| crystal | space group | case | functional | remark | result |
|---|---|---|---|---|---|
| CdZnTe2 | #160 | - | DFT (r2SCAN) | - | volume 31.8 Å³/atom |
| TaMo5N6 | #12 | - | DFT (PBE) | - | ΔH_f -0.57 eV/atom |
| B2NAs | #115 | +0.5% biaxial strain in the (110) plane | DFT (r2SCAN) | - | volume 9.6 Å³/atom |
| BaSnO2S | #123 | at 4 GPa | DFT (PBEsol) | - | volume 17.2 Å³/atom |
| Sn2SSe | - | sheet, +1.2% uniaxial strain along a shortest lattice vector | DFT (PBE) | doubtful | E_vac − E_CBM 3.45 eV |
| V2WNb | Fm-3m | - | PET-OMat-S (machine-learned potential) | - | arithmetic mean of the Voigt and Reuss shear moduli 23.59 GPa; E_VRH 68.05 GPa; stiffness matrix element C11 259.5 GPa; stiffness matrix element C12 164.2 GPa; stiffness matrix element C44 14.12 GPa; ν_VRH 0.442 |
| perovskite potassium trifluoronickelate | #221 | +0.8% biaxial strain in the (001) plane | CHGNet 0.3.0+D3(BJ) (machine-learned potential) | - | lowest optical phonon frequency at Γ (imaginary shown as negative) 107.0 cm-1 |
| HfZrSe4 | - | two-dimensional crystal, -1.5% uniaxial strain along a shortest lattice vector | DFT (PBE) | - | VBM depth below vacuum 5.47 eV |